Compound; Symmetry; System; Functional; Remark; Result
Al substituting for one W atom at a depth of 1.2 Å in Si-terminated tetragonal WSi2(112); -; -; BEEF-vdW on rescaled rev-vdW-DF2 geometries; the same calculation in rev-vdW-DF2 missed its lab check on pure metals; "Al-for-W substitution energy vs. solid aluminum and tungsten 2.09 eV; seg. energy (ref. like site at depth 5.1 Å, negative favors this site) -0.16 eV"
hexagonal SiC; P6_3mc; substitutional N on the Si site at the (4,1) stacking fault on the (0001) plane, 4H stacking, Zhdanov indices ordered towards the Si face, total charge +1 e; HSE06 on r2SCAN geometries (VASP); "not checked against measurements; uncertain by about 0.005 eV from the potential step across the fault"; "energy change on moving the guest from a bulk cubic site on its lower-energy side of the polar fault to the site nearest the fault plane (negative if bound) 0.130 eV; energy change on moving the guest from a bulk cubic site on its lower-energy side of the polar fault to the lowest-energy site near the fault (negative if bound) -0.019 eV"
gas-phase dissociation InMe(NiPr2)⁻ → In(NiPr2) + CH3⁻; -; -; ωB97M-V//ωB97X-D3(BJ); not checked against measurements; D(0 K) 2.31 eV
SF4 adsorbed on TiN(111), with a full layer of NH in the places of the next N; -; coverage 1.08 per nm², intact; vdW-DF2; "not checked against measurements; an idealized termination"; Ead (negative values indicate attraction to the surface) -0.52 eV
HF-induced Si–O bond scission in Si(CH3)(OH)2–OSiH3 (low-k OSG cluster model) in water; -; associative pathway, 3 additional explicit waters, etchant concentration 1 mol/L; LC-ωPBE-D3(BJ)/SMD//B3LYP-D4; this method missed its lab check; "ΔG‡(25 °C, largest rise from reactants or any earlier minimum) 76.1 kJ/mol; log₁₀(k_TST/s⁻¹) per bond (25 °C, [etchant] = 1 M) -0.5"
quartz (SiO2); P3_221; Mg-for-Si substitution next to a vacant O site, charge -1, spin 1/2, about C1 symmetry, nucleus: O with 1 Si at 1.56 Å and 1 Mg at 1.84 Å, 3.38 Å from the atom with the most spin; HSE06; -; "oxygen-17 hyperfine interaction tensor eigenvalue closest to zero -10.6 MHz; ¹⁷O A-tensor eigenvalue of intermediate magnitude -10.7 MHz; principal component of A(¹⁷O) with the largest absolute value -19.6 MHz; core contribution to the ¹⁷O Fermi contact term 2.10 MHz"
otherwise H-covered Si(001)-2×1, with its top layer of Ge; -; "reaction PHC(CH3)3* → PH2* + CH2C(CH3)2(g) (β-hydride elimination; the group's β H atom goes to the P atom that bore the alkyl) at the two atoms of one dimer (Ge-PHC(CH3)3 and Ge-H), 2.36 nm² cell"; r2SCAN+rVV10; -; "R(H-P) in the transition-state geometry, new bond 1.52 Å; d(C–H) at the TS (bond cleaved) 1.74 Å; R(P-C) in the transition-state geometry, shorter of the two bonds broken 2.06 Å; TS bond length of the longer of the two P–C bonds that are cleaved 2.48 Å; lower bound on the imaginary frequency of the transition state 1048 cm^-1"
polar orthorhombic (Pca21) HfO2 with Sn on 3.12% of the cation sites and uncompensated vacancies on 1.56% of the O sites; -; stress-free, one quasi-random Hf31SnO63 cell; LDA; not checked against measurements; "orientationally averaged static dielectric constant, clamped cell 21.7; one third of the trace of the optical dielectric tensor 5.27; κ along the long axis a (static, fixed strain) 19.6; constant-strain static dielectric constant, b-axis component 23.6; static dielectric constant along the polar c axis at fixed strain 22.0"
non-crystalline In–Ga–Zn oxide with [In]:[Ga]:[Zn] = 3:2:1; -; "Ga atom (bonded to 4 O; to 5 O without the defect; 2.53 Å from the defect) at interstitial H (charge +1; as a hydroxyl; nearest metals Zn at 2.4 Å, Ga at 2.5 Å, In at 2.6 Å, In at 2.9 Å and Ga at 3.0 Å)"; LAK on r2SCAN geometries; "such values missed their lab check; a learned potential made the glass"; ⁷¹Ga quadrupolar coupling constant C_Q -14.4 MHz
(0001) surface of β-Si3N4 with NH2 and NH coverages of 6.0 and 6.0 nm⁻²; -; "surface N atom (bonded to 2 H and Si, and to Sn of the adsorbate; donating 2 H bonds to N; 0.1 Å below the adsorbate-free surface's top heavy atom) beside intact adsorbed SnCl4, adsorption density 0.67 nm⁻²"; HSE06 ΔSCF on r2SCAN+rVV10 geometries; its lab check passed, but had no case like this; "binding energy Eb of the nitrogen 1s level with respect to the vacuum level of the surface without adsorbates (calibrated to one measured line) 403.15 eV; N 1s binding energy shift relative to the substrate peak 2.71 eV"
H-terminated Si(100)-(2×1), one H per dimer atom; -; "etch step (*Si)2SiF2 + F2(g) → (*Si)SiF3 + *SiF (F2 breaking the Si-Si back bond; once the site has reacted with 1 HF), 1.18 nm² supercell"; ωB97M-V//r2SCAN+rVV10; not checked against measurements; energy of the product relative to the separated reactants -8.01 eV
gas-phase dissociative ionization e⁻ + In(CH2tBu)Cl2 → In(CH2tBu)Cl + Cl⁺ + 2 e⁻; -; -; PBE0-D3(BJ)//ωB97X-D3(BJ); not checked against measurements; 0 K thermochemical threshold energy 16.86 eV
(40-43)[1-210] symmetric tilt GB in hcp Ru; -; -; r2SCAN + Landauer transport; this method missed its lab check; "specific resistance (resistance × area) 0.679 fΩ m²; average electron reflection coefficient 51.5 %; Landauer conductance per unit cross-sectional area 0.7580 ×10¹⁵ S/m²"
monoclinic ZrO2; P21/c; As on O's site, charge 0, spin 1/2, on the O site with 3 Zr at a mean 2.09 Å, about C1 symmetry, nucleus: Zr with 6 O at 2.07 to 2.29 Å and 1 As at 2.53 Å, 2.53 Å from the atom with the most spin; DD-PBE0 on HSE06 geometries; this charge is never the stable one; "quadrupolar coupling constant of ⁹¹Zr 34.6 MHz; Voronoi spin population of the atom 0.076 electrons"
gas-phase ligand exchange AlCl3 + Al(N(CH3)2)3 → Al(N(CH3)2)Cl2 + Al(N(CH3)2)2Cl; -; -; PW6B95-D3(BJ)//ωB97X-D3(BJ); not checked against measurements; ΔrH(298 K) -30.4 kJ/mol
lone Ir ad-atom on Ta(100); -; -; RPBE; the same calculation in r2SCAN+rVV10 missed its lab check on barriers; "lowest hopping diffusion barrier 2.047 eV; exchange diffusion barrier with a surface atom 2.023 eV"
am-InGaZnO4 with a surface OH concentration of 6.9 per nm²; -; "F atom (bonded to W; accepting an H bond from O; one of 4 alike) of intact adsorbed WF6, adsorption density 0.86 nm⁻²"; r2SCAN ΔSCF on r2SCAN+rVV10 geometries; "its lab check passed, but had no case like this; one small patch, and a learned potential made the glass; the surface is metastable, as it has a lower form; a bond of the surface opens"; binding energy Eb of the fluorine 1s level with respect to the vacuum level of the surface without adsorbates (calibrated to one measured line) 689.85 eV
intermediate species in the vapor-phase ligand exchange of MoO2I2 with AlH3 producing MoH(O)2I and AlH2I; -; singlet spin state, old bonds retained alongside the new; PW6B95-D3(BJ)//ωB97X-D3(BJ); not checked against measurements; H − H(separated reactants) at 298 K -84.8 kJ/mol
single gas-phase pair of neutral Be and B atoms; -; lowest-energy state found, with respect to the isolated atoms; scalar-relativistic Hartree-Fock; not checked against measurements; "potential energy of interaction with the atoms 0.6 Å apart 48.63 eV; potential energy of interaction with the atoms 0.7 Å apart 33.30 eV; potential energy of interaction with the atoms 0.8 Å apart 23.63 eV; potential energy of interaction with the atoms 0.9 Å apart 16.75 eV; potential energy of interaction with the atoms 1 Å apart 11.66 eV; potential energy of interaction with the atoms 1.1 Å apart 7.444 eV"
dissociative electron attachment to gas-phase MoF3 yielding MoF2⁻ + F; -; -; ωB97M-V//ωB97X-D3(BJ); "not checked against measurements; a ground state's spin is unsure"; 0 K thermochemical threshold energy 4.16 eV
polar orthorhombic HfO2; Pca2_1; vacant Hf site next to a vacant O site, charge -3, spin 1/2, on the O site with 3 Hf at a mean 2.10 Å, about C1 symmetry, nucleus: Hf with 6 O at 2.02 to 2.24 Å, with the most spin; r2SCAN on HSE06 geometries; "hardly checked against measurements for such a metal; the electron may be partly the host's own; the orbital term is left out, and may be large; the isotropic part lacks core polarization"; "Hf-177 isotropic HFCC 238 MHz; ¹⁷⁷Hf anisotropic hyperfine parameter b (A∥ = a + 2b) 9.69 MHz"
wurtzite BeO; -; B-for-Be substitution next to a vacant Be site, charge +1, C1 symmetry, local vibrational mode: the only one, mainly a stretch of O-B; r2SCAN; "its lab check passed, but had no case like this; may lie within the host's longitudinal optical band"; "harm. freq. 1120 cm^-1; harmonic wavenumber ν̃ after ¹¹B → ¹⁰B isotope substitution of the defect boron atom 1151 cm^-1; harmonic frequency ω with an O atom 1.43 Å away from the defect's B labeled as ¹⁸O instead of ¹⁶O 1110 cm^-1"
the aqueous cleavage of the Si-Ge bond of SiH(GeH3)(SiH3)-GeH3 (a cluster model of SiGe) by HF; -; 3 further explicit waters, etchant at 1 mol/L, associative path; ωB97M-V/SMD//B3LYP-D4; this method missed its lab check; "ΔGRC relative to isolated reactants (T = 25 °C) 27.8 kJ/mol; G_rel of the 1st intermediate (adduct, T = 25 °C, referenced to separated reactants) 81.9 kJ/mol; G_rel(TS2) at 25 °C (Si–Ge bond rupture, isolated reactants = 0) 104.0 kJ/mol; free energy of intermediate 2, with the bond cleaved and a new group on the centre, relative to the isolated reactants at 25 °C 98.3 kJ/mol; ΔG of the product complex vs. separated reactants (25 °C) -25.5 kJ/mol"
reaction Mo(CH2CHCHCH2)3(g) + 2 H2(g) → Mo(s) + CH2CHCHCH2(g) + 4 C2H4(g); -; -; RPBE//rev-vdW-DF2; this method missed its lab check, putting depositions too far uphill; "ΔEel for the reaction -1.11 eV; free energy of reaction, ΔGr, at 200 °C and a partial pressure of 1 bar for each gas -3.14 eV; free energy of reaction, ΔGr, at 300 °C and a partial pressure of 1 bar for each gas -3.59 eV; free energy of reaction, ΔGr, at 400 °C and a partial pressure of 1 bar for each gas -4.03 eV"
Cu (111), bare; -; HfI4 adsorbed, surface cell area 0.88 nm²; transition-state theory on r2SCAN+rVV10; -; "Arrhenius Ea for molecular desorption at 250 °C 2.72 eV; log10 of the prefactor of molecular desorption in s⁻¹ at 250 °C 17.4; log10 of the first-order rate constant for molecular desorption in s⁻¹ at 150 °C -15.0; log10 of the first-order rate constant for molecular desorption in s⁻¹ at 250 °C -8.8; log10 of the first-order rate constant for molecular desorption in s⁻¹ at 350 °C -4.6; log10 of the first-order rate constant for molecular desorption in s⁻¹ at 450 °C -1.6"
a Ga dangling bond (backed by three N) with Si in place of the Ga near the interface of SiO2 on the polar faces of GaN; -; 0.7 Å into the GaN from interface 1, the Ga face, (0001), of GaN against SiO2; TASK; "one site in one model; shallow levels aren't counted"; "energetically favoured charge state with EF at the top of the GaN valence band 2 e; lowest-energy charge state with the Fermi level at the GaN CBM 0.00 e"
WCl6 on Ir(111) precovered with 0.25 ML O in fcc sites, (2×2) cell; -; 0.98 intact molecules per nm²; r2SCAN+rVV10; "not checked against measurements; partly dissociated, with a bond stretched by over 18%; at best metastable, as a reacted form is lower in r2SCAN+rVV10"; Ead (negative values indicate attraction to the surface) -1.63 eV
cubic IrAl; Pm-3m; unsupported 0.85-nm-thick nanosheet with (110) faces, made, 4 monolayers, 300 K, transport along [1-10]; PBEsol + non-self-consistent spin-orbit coupling on rescaled r2SCAN geometries; not checked against measurements; "ballistic conductance divided by width (Gb/W) 4.79 G₀/nm; ballistic conductance normalised to cross-sectional area 0.439 ×10¹⁵ S/m²; ballistic G/A as a fraction of the bulk value 1.43; (σ/τ)/(σ/τ)_bulk at equal constant τ 1.13"
gas-phase reaction GaMe2(OSiH3) → GaMe2 + OSiH3; -; -; ωB97M-V//PBE0-D3(BJ); not checked against measurements; "DH_298 (bond dissociation enthalpy) 473.5 kJ/mol; reaction Gibbs energy, ΔrG, at T = 298 K and p = 1 bar 427 kJ/mol; reaction Gibbs energy, ΔrG, at T = 500 K and p = 1 bar 392 kJ/mol; reaction Gibbs energy, ΔrG, at T = 700 K and p = 1 bar 358 kJ/mol"
tetragonal CuAl2; I4/mcm; carbon trapped by the aluminum vacancy, C adjacent to 4 Al; RPBE on rescaled r2SCAN geometries; not checked against measurements; "binding energy of interstitial carbon to the vacancy excluding ZPE (positive for attraction) 0.26 eV; C–vacancy binding energy (relative to interstitial C, positive for attraction, with r2SCAN ZPE correction) 0.26 eV"
oxidative addition Rh(acac)(cod)(g) + Si2H6(g) → Rh(SiH3)2(acac)(cod)(g); -; acac: acetylacetonate, cod: 1,5-cyclooctadiene; PW6B95-D3(BJ)//ωB97X-D3(BJ); the same calculation in ωB97M-V missed its lab check on transition metals' reaction enthalpies; ΔrH(298 K) -33.7 kJ/mol
Si3N4/Si(001) stack; -; "Si atom (bonded to 2 N at 1.65 to 1.77 Å and 2 Si at 2.38 to 2.40 Å; 1.6 Å from the defect's centre; 1.0 Å into the Si from the interface) at an N dangling bond (backed by two Si) (charge -1; 0.3 Å into the amorphous Si3N4 from the interface) in a stack"; HSE06 ΔSCF; "atoms' shifts narrowly missed their lab check; one small model of the interface; the frozen core made Si's shifts 12% too large in test molecules"; silicon 2p core-electron binding energy relative to its average inside the Si with the defect absent 0.30 eV